compound & space group & system & method & remark & defect formation enthalpy ΔHf [eV] \\
\hline
monoclinic MgZr3Ni8 & Cm, no. 8 & neutral V_Zr (next to 3 Mg, 12 Ni and 1 Zr), 36-atom cell, from the pure elements & r²SCAN & - & 1.87 \\
monoclinic Hf2ZrTiO8 & Pm, no. 6 & neutral V_Hf (site 1 of 2), 24-atom cell, from the pure elements & MACE-MPA-0+D3(BJ) (machine-learned potential) & - & 14.97 \\
trigonal Pt5SSe4Te5 & P3m1, no. 156 & neutral V_Te (site 4 of 5), 45-atom cell, from the pure elements & rVV10 & - & 1.24 \\
monoclinic In2Ga3AlSb6 & Pm, no. 6 & neutral Sb_i, 24-atom cell, from the pure elements & GGA-PBEsol & - & 2.29 \\
monoclinic Ca2OsInO6 & P2_1/c, no. 14 & neutral V_O (next to 1 Os), 40-atom cell, from the pure elements & r²SCAN & not the ground state & 4.72 \\
trigonal Ba3Se2Po & P-3m1, no. 164 & neutral Se_Po, 24-atom cell, from the pure elements & PET-MAD-S 1.6 (machine-learned potential) & - & -1.02 \\
tetragonal La2Rh4Ge3Si & P-4m2, no. 115 & neutral V_Ge (4-fold site), 40-atom cell, from the pure elements & rev-vdW-DF2 & doubtful: it includes the strain energy of another functional's geometry & 0.89 \\
tetragonal MgZr2Ti & P4/mmm, no. 123 & neutral Ti_i, 36-atom cell, from the pure elements & r2SCAN+D3(BJ) & doubtful: it includes the strain energy of another functional's geometry & 1.89 \\
La3Co2Sn7 & P2/m & neutral O interstitial, 24-atom cell, from the pure elements & GGA-PBEsol & - & -3.62 \\
orthorhombic IrCuAl2 & Cmme, no. 67 & neutral Al_Cu, 32-atom cell, from the pure elements & r2SCAN+SOC & - & 1.41 \\
cubic Sc3In & - & neutral V_In, 32-atom cell, Sc-rich & LAK & doubtful: it includes the strain energy of another functional's geometry & 2.86 \\
orthorhombic HfPtGe & Pnma, no. 62 & neutral H_i, 24-atom cell, from the pure elements & WC & doubtful: it includes the strain energy of another functional's geometry & 0.34 \\
monoclinic ZrTi2SnS8 & P2/m, no. 10 & neutral Sn_i, 24-atom cell, from the pure elements & rVV10 & - & 0.36 \\
trigonal NbMo2RuN4 & P3m1, no. 156 & neutral V_Ru, 32-atom cell, from the pure elements & r²SCAN & - & -2.13 \\
hexagonal Mg7Ga4 & P-6m2, no. 187 & neutral V_Ga (10-fold site), 33-atom cell, Mg-rich & GGA-PBEsol & - & 0.55 \\
Ni6Zn2C & Fm-3m & neutral Ni-on-Zn antisite, 36-atom cell, from the pure elements & r²SCAN & - & 1.49 \\